Simulation summary

## TaP (No. 109), substrate-free layer, 0.66 nm thick, parallel to the (100) plane, 4 ML, T = 300 K, I ∥ [010]
PBEsol on rescaled r2SCAN geometries results
remark: not checked against measurements
ballistic conductance divided by width (Gb/W): 3.49 G₀/nm
area-normalized ballistic conductance: 0.409 ×10¹⁵ S/m²
area-normalized ballistic conductance relative to bulk: 8.03
bulk-normalized conductivity (CRTA, same τ as bulk): 4.56

## Ru (No. 194), substrate-free layer, 0.7 nm thick, parallel to the (10-10) plane, 6-layer slab, Ru-terminated on both sides with an as-cut outer interlayer spacing of 0.78 Å, ordered O adlayer on the top surface at 8.7 atoms/nm², transport along [1-210] at 300 K
PBEsol on rescaled r2SCAN geometries results
remark: not checked against measurements; functionals differ widely on its moments
ballistic conductance per unit width at E − EF = -0.2 eV: 11.1 G₀/nm
ballistic conductance per unit width at E − EF = -0.1 eV: 12.1 G₀/nm
ballistic conductance per unit width at E − EF = +0.1 eV: 13.2 G₀/nm
ballistic conductance per unit width at E − EF = +0.2 eV: 12.2 G₀/nm

## TiSi2 (No. 70), substrate-free layer, 0.62 nm thick, parallel to the (010) plane, 9-atomic-layer slab, a shortest and c longest, Si termination on both sides, each cut 0.72 Å above the next Ti plane, ordered Cl overlayer adsorbed on the top side at a coverage of 4.9 atoms nm⁻², T = 300 K, I ∥ [10-1]
r2SCAN results
remark: not checked against measurements
ballistic conductance divided by width (Gb/W): 2.35 G₀/nm
area-normalized ballistic conductance: 0.295 ×10¹⁵ S/m²
area-normalized ballistic conductance relative to bulk: 0.506
bulk-normalized conductivity (CRTA, same τ as bulk): 0.247
G_bal/G_bal,clean along the same crystal direction: 0.634

## MoP (P-6m2), free-standing 0.84 nm thick (10-10) film, 6 atomic layers, unlike faces with the top one P-terminated, with 9.7 N atoms/nm² adsorbed in an ordered layer on the top face, 300 K, current along [1-210]
RPBE on rescaled r2SCAN geometries results
remark: not checked against measurements
ballistic conductance divided by width (Gb/W): 5.28 G₀/nm
area-normalized ballistic conductance: 0.484 ×10¹⁵ S/m²
area-normalized ballistic conductance relative to bulk: 0.800
bulk-normalized conductivity (CRTA, same τ as bulk): 0.646
G_bal/G_bal,clean along the same crystal direction: 0.687

## CuAl2 (No. 140), substrate-free layer, 0.99 nm thick, parallel to the (110) plane, atomic layers: 9, termination: Al on both faces, as-cut spacing to next Al layer: 1.35 Å, adsorbate: ordered H on top face, coverage: 4.9 atoms/nm², temperature: 300 K, transport direction: [1-1-1]
PBEsol on rescaled r2SCAN geometries results
remark: not checked against measurements
ballistic conductance per unit width at E − EF = -0.2 eV: 9.36 G₀/nm
ballistic conductance per unit width at E − EF = -0.1 eV: 9.32 G₀/nm
ballistic conductance per unit width at E − EF = +0.1 eV: 7.33 G₀/nm
ballistic conductance per unit width at E − EF = +0.2 eV: 6.38 G₀/nm

## Pt (No. 225), substrate-free layer, 1.18 nm thick, parallel to the (100) plane, 6 ML, T = 300 K, I ∥ [001]
PBEsol results
remark: not checked against measurements
ballistic conductance per unit width at E − EF = -0.2 eV: 28.5 G₀/nm
ballistic conductance per unit width at E − EF = -0.1 eV: 26.6 G₀/nm
ballistic conductance per unit width at E − EF = +0.1 eV: 20.7 G₀/nm
ballistic conductance per unit width at E − EF = +0.2 eV: 19.1 G₀/nm

## Ir (No. 225), substrate-free layer, 0.44 nm thick, parallel to the (111) plane, 2 ML, T = 300 K, I ∥ [1-21]
PBEsol on rescaled r2SCAN geometries results
remark: not checked against measurements
ballistic conductance per unit width at E − EF = -0.2 eV: 12.7 G₀/nm
ballistic conductance per unit width at E − EF = -0.1 eV: 12.2 G₀/nm
ballistic conductance per unit width at E − EF = +0.1 eV: 12.5 G₀/nm
ballistic conductance per unit width at E − EF = +0.2 eV: 11.7 G₀/nm

## CoSi (P213), free-standing 1.75 nm thick (100) film, 32 atomic layers, both faces Co/Si-terminated and cut 0.87 Å above the next Co/Si layer, 300 K, current along the less conductive in-plane <100> axis
PBEsol on rescaled r2SCAN geometries results
remark: not checked against measurements; functionals differ widely on its moments
ballistic conductance per unit width at E − EF = -0.2 eV: 5.18 G₀/nm
ballistic conductance per unit width at E − EF = -0.1 eV: 4.21 G₀/nm
ballistic conductance per unit width at E − EF = +0.1 eV: 5.00 G₀/nm
ballistic conductance per unit width at E − EF = +0.2 eV: 4.20 G₀/nm

## Al (No. 225), substrate-free layer, 2.99 nm thick, parallel to the (111) plane, 13 ML, T = 300 K, I ∥ [10-1]
RPBE on rescaled r2SCAN geometries results
remark: not checked against measurements
ballistic conductance divided by width (Gb/W): 44.3 G₀/nm
area-normalized ballistic conductance: 1.13 ×10¹⁵ S/m²
area-normalized ballistic conductance relative to bulk: 0.781
bulk-normalized conductivity (CRTA, same τ as bulk): 0.665

## NiAl (Pm-3m), free-standing 0.72 nm thick (100) film, 5 atomic layers, both faces Al-terminated, with 6.1 N atoms/nm² adsorbed in an ordered layer on the top face, 300 K, current along [011]
PBEsol on rescaled r2SCAN geometries results
remark: not checked against measurements
ballistic conductance per unit width at E − EF = -0.2 eV: 8.12 G₀/nm
ballistic conductance per unit width at E − EF = -0.1 eV: 7.60 G₀/nm
ballistic conductance per unit width at E − EF = +0.1 eV: 7.94 G₀/nm
ballistic conductance per unit width at E − EF = +0.2 eV: 7.96 G₀/nm

## CoSi2 (Fm-3m), free-standing 0.71 nm thick (100) film, 5 atomic layers, both faces Si-terminated, with 7.1 H atoms/nm² adsorbed in an ordered layer on the top face, 300 K, current along [011]
r2SCAN results
remark: not checked against measurements
ballistic conductance per unit width at E − EF = -0.2 eV: 7.87 G₀/nm
ballistic conductance per unit width at E − EF = -0.1 eV: 6.89 G₀/nm
ballistic conductance per unit width at E − EF = +0.1 eV: 6.85 G₀/nm
ballistic conductance per unit width at E − EF = +0.2 eV: 7.07 G₀/nm

## Au (No. 225), substrate-free layer, 1.17 nm thick, parallel to the (110) plane, 8 ML, T = 300 K, I ∥ [1-10]
r2SCAN results
remark: not checked against measurements
ballistic conductance per unit width at E − EF = -0.2 eV: 13.7 G₀/nm
ballistic conductance per unit width at E − EF = -0.1 eV: 13.8 G₀/nm
ballistic conductance per unit width at E − EF = +0.1 eV: 14.2 G₀/nm
ballistic conductance per unit width at E − EF = +0.2 eV: 14.5 G₀/nm